We ran r2SCAN on r2SCAN+rVV10 geometries on a surface Ti atom (bonded to 5 O, and to Br of the adsorbate; 2.4 Å below the adsorbate-free surface's top heavy atom) beside reacted HBr (split into Br (on Ti) and H (on O)) on chlorinated rutile TiO2(110), with 2.6 terminal Cl and 2.6 bridging Cl per nm² (coverage 0.87 per nm²) (remark: other products may be lower) and found that its Ti Bader charge (ground state) is 2.25 e.